First-principles data

Mg3RhSn2 (space group Immm) was studied in r2SCAN meta-GGA, where its wavelength (dip in reflectance) equals 410 nm and its reflectance (dip in reflectance) equals 43 %. Rb2CuTe2 (space group C2/m, No. 12) was studied in r2SCAN+rVV10, where its wavelength (dip in reflectance) equals 620 nm and its reflectance (dip in reflectance) equals 5 %. Within r2SCAN meta-GGA, SrAu4In (space group F-43m) is found to have a wavelength (dip in reflectance) of 390 nm and a reflectance (dip in reflectance) of 39 %. Within r2SCAN meta-GGA, GdRhIn (space group P-62m, No. 189) is found to have a wavelength (dip in reflectance) of 690 nm and a reflectance (dip in reflectance) of 48 %. Y2Cu3 (space group Cmcm) was studied in r2SCAN meta-GGA, where its wavelength (dip in reflectance) equals 450 nm and its reflectance (dip in reflectance) equals 41 %. Sr6Bi2ON (space group Fm-3m) was studied in r2SCAN+rVV10, where its wavelength (dip in reflectance) equals 740 nm and its reflectance (dip in reflectance) equals 9 %. Hf6In2Al (space group P-62m, No. 189) was studied in r2SCAN meta-GGA, where its wavelength (dip in reflectance) equals 460 nm and its reflectance (dip in reflectance) equals 36 %. Hf2RuRh (space group Fm-3m, No. 225) was studied in r2SCAN meta-GGA, where its wavelength (dip in reflectance) equals 450 nm and its reflectance (dip in reflectance) equals 38 %. ZrCuAgIn (space group F-43m, No. 216) was studied in r2SCAN meta-GGA, where its wavelength (dip in reflectance) equals 410 nm and its reflectance (dip in reflectance) equals 38 %. Within r2SCAN meta-GGA, La4YC10 (space group Fmmm, No. 69) is found to have a wavelength (dip in reflectance) of 430 nm and a reflectance (dip in reflectance) of 7 %. TcOs (space group P-6m2) was studied in r2SCAN meta-GGA, where its wavelength (dip in reflectance) equals 670 nm and its reflectance (dip in reflectance) equals 54 %. Sr2Pt4AuAs3 (space group P-4m2, No. 115) was studied in r2SCAN meta-GGA, where its wavelength (dip in reflectance) equals 670 nm and its reflectance (dip in reflectance) equals 45 %. PrAsSe (space group P4/nmm, No. 129) was studied in r2SCAN meta-GGA, where its wavelength (dip in reflectance) equals 490 nm and its reflectance (dip in reflectance) equals 19 %. Within r2SCAN meta-GGA, CaLa2YCo (space group P4/mmm, No. 123) is found to have a wavelength (dip in reflectance) of 610 nm and a reflectance (dip in reflectance) of 52 %. Within r2SCAN meta-GGA, BaZn2In (space group R3m, No. 160) is found to have a wavelength (dip in reflectance) of 540 nm and a reflectance (dip in reflectance) of 37 %. MgAu2Zn2Ga2 (space group C2/m, No. 12) was studied in r2SCAN meta-GGA, where its wavelength (dip in reflectance) equals 650 nm and its reflectance (dip in reflectance) equals 59 %.